Computed values

Within r²SCAN+rVV10, unsupported single-layer h-BN containing one B monovacancy (V_B) with a single Br atom on it (remark: barely checked against measurements) is found to have an adsorption energy at the most favorable site (isolated-atom reference, positive if exothermic) of 2.08 eV, an energy relative to ½ Br2 (at its deepest site) of -0.93 eV and an energy relative to an adatom on the pristine sheet (at its deepest site) of -1.56 eV.
Within r²SCAN+rVV10, Sr on pristine free-standing 1L h-BN (single atom) (remark: this method missed its lab check) is found to have an adsorption energy at the most stable site, relative to the isolated atom (positive = bound) of 0.22 eV, a saddle-point energy for passing through, measured from the free-atom limit of 8.79 eV, an E_f at the lowest-energy site (μ_Sr = bulk Sr) of 1.76 eV and an energy of the penetration transition state referenced to bulk Sr of 10.77 eV.